Computed values

r²SCAN predicts that Ni2Pt3 (P-1, no. 2) has a bulk modulus K of 231 GPa.
r2SCAN+rVV10 gives Sc5Se6S2 (P2_1, no. 4) a bulk modulus K of 50 GPa.
r²SCAN gives Na2CuBeAl3Si2 (Imm2, no. 44) a bulk modulus K of 54 GPa.
r2SCAN+rVV10 gives trirhenium nonaiodide (Pmmn, no. 59) a bulk modulus K of 18 GPa.
r²SCAN predicts that Zr4GaPbC2 (P-6m2, no. 187) has a bulk modulus K of 133 GPa.
r²SCAN predicts that Cu8Ni4Fe3AlS16 (P-4, no. 81) has a bulk modulus K of 86 GPa.
r²SCAN gives Ti2FeCo3GaGe (R3m, no. 160) a bulk modulus K of 179 GPa.
r²SCAN gives LiReO3 (Pccn) a bulk modulus K of 195 GPa.
r²SCAN predicts that BaCa(O2)2 (P2_1/c, no. 14) has a bulk modulus K of 87 GPa.
r2SCAN+rVV10 predicts that IrOsSbTeSeS (Pca2_1, no. 29) has a bulk modulus K of 157 GPa.
r²SCAN gives LuZrGa4 (I-4m2, no. 119) a bulk modulus K of 90 GPa.
r²SCAN predicts that Sr3Ge2O7 (I4/mmm, no. 139) has a bulk modulus K of 152 GPa.
r2SCAN+rVV10 predicts that thorium nitride fluoride (R-3m, no. 166) has a bulk modulus K of 154 GPa.
r²SCAN gives MnCu7 (Fm-3m, no. 225) a bulk modulus K of 149 GPa.
LDA gives RuZn (P4/nmm, no. 129) a bulk modulus K of 200 GPa.
r²SCAN gives La3CuO2S3 (Pnma, no. 62) a bulk modulus K of 90 GPa.